First-principles data

- the reaction Ru(dmbd)* → Ru(CH3C(CH)C(CH2)CH3)* + H* on Ru/Si-terminated CsCl-type RuSi(110) precovered with 14.4 Si per nm², 0.97 nm² cell, dmbd: 2,3-dimethylbutadiene: rev-vdW-DF2 (remark: this method puts whole depositions too far uphill; the surface itself rearranges; an adsorbed state may be short-lived) ΔE_rxn (species adsorbed separately) 0.51 eV
- the reaction CH3OH* → CH3O* + H* on Ir(211) precovered with 1.6 (Cp) per nm², 1.82 nm² cell: optB88-vdW//rev-vdW-DF2 (remark: not checked against measurements) ΔE_rxn (species adsorbed separately) -0.73 eV
- the reaction COH* → OH* + C* on Al/Co-terminated CoAl(110): optB88-vdW//rev-vdW-DF2 (remark: not checked against measurements) ΔE_rxn (species adsorbed separately) -0.45 eV
- decomposition of adsorbed SiFI3 to adsorbed SiI3 and adsorbed F on the silicon-terminated (10-11) face of hexagonal MoSi2: r2SCAN+rVV10//rev-vdW-DF2 (remark: not checked against measurements; the surface itself rearranges; an adsorbate has partly split) ΔE_rxn (species adsorbed separately) -1.03 eV
- the reaction dmap* → CH3CHCH2N(CH3)CH3* + O* on Al-terminated Ni2Al3(10-11), dmap: 1-dimethylamino-2-propoxide: r2SCAN+rVV10//rev-vdW-DF2 (remark: not checked against measurements) ΔE_rxn (species adsorbed separately) -1.72 eV
- the reaction cyclo[CH2CH2CH2CH2CH2]* → cyclo[CH2CH2CH2CH2CH]* + H* on Al/Ru-terminated RuAl(110): RPBE//rev-vdW-DF2 (remark: not checked against measurements) ΔE_rxn (species adsorbed separately) 0.15 eV
- loss of a C atom from CH2C* to the Al-terminated NiAl(100) surface, leaving CH2* + C*: RPBE//rev-vdW-DF2 (remark: not checked against measurements) ΔE_rxn (species adsorbed separately) -0.85 eV
- SiHCl3* dissociation to SiHCl2* + Cl* on the Co/Si termination of CoSi(100), Cp-precovered at 1.9 nm⁻², cell cross-section 1.56 nm^2: optB88-vdW//rev-vdW-DF2 (remark: not checked against measurements) ΔE_rxn (species adsorbed separately) -1.19 eV
- the reaction Ni(tmeda)* → Ni(CH3N(CH3)CH2CHN(CH3)CH3)* + H* on Ni/Si-terminated NiSi(010) (axes b < a < c), tmeda: tetramethylethylenediamine: RPBE//rev-vdW-DF2 (remark: this method puts whole depositions too far uphill) ΔE_rxn (species adsorbed separately) -0.34 eV
- regular-density glassy SiO2 (structure created by bond switching), reaction Si-O + HBr → Si-Br + H-O of one molecule with one Si-O bond, single reaction site picked for a low TS: breaking bond 1.64 Å, first shell of attacked Si 4 O, first shell of leaving O 2 Si, angle at leaving atom 113°: PBE0-D3(BJ) on r2SCAN+rVV10 geometries (remark: the same calculation in r2SCAN+rVV10 missed its lab check on reaction energies; the glass is a bond-switching model) product-state energy with the free molecule plus empty glass as the zero of energy (negative = more stable) 0.45 eV
- the reaction CH3OH* → CH3O* + H* on Ru(0001) precovered with 1.9 chd per nm², 1.59 nm² cell, chd: 1,3-cyclohexadiene: rev-vdW-DF2 (remark: not checked against measurements) ΔE_rxn (species adsorbed separately) -0.57 eV
- the reaction O2* → 2 O* on Rh(100): RPBE//rev-vdW-DF2 (remark: not checked against measurements) ΔE_rxn (species adsorbed separately) -2.09 eV
- dissociation of adsorbed SiH2Cl2 into SiHCl2* and H* on Si-terminated NiSi2(111) bearing 1.7 PF3 per nm², cell cross-section 1.15 nm^2: RPBE//rev-vdW-DF2 (remark: not checked against measurements; an adsorbed state may be short-lived) ΔE_rxn (species adsorbed separately) -0.79 eV
- loss of one H atom from adsorbed CH3OH to the Mo(321) surface, leaving CH2OH* and H*, at a CH2CHCH2 precoverage of 2.7 per nm², cell cross-section 1.11 nm^2: RPBE//rev-vdW-DF2 (remark: not checked against measurements) ΔE_rxn (species adsorbed separately) -0.26 eV
- dissociation of adsorbed SiI2N(CH3)2 into adsorbed N(CH3)2 and SiI2 on the Si-terminated Mo5Si3(110) surface: r2SCAN+rVV10//rev-vdW-DF2 (remark: not checked against measurements) ΔE_rxn (species adsorbed separately) -0.72 eV
- Si(100)(2×1)-Cl, one Cl atop each dimer atom, etch step F(g) → F (on its neighbour Si), with the surface's Si-Si (the named bond) parted (the first reaction of F• near the Si-Si dimer bond of (*Si)2(*SiCl)SiCl), 1.18 nm^2 surface supercell: r2SCAN+rVV10 (remark: not checked against measurements) reaction energy from the separated reactants to the product -3.79 eV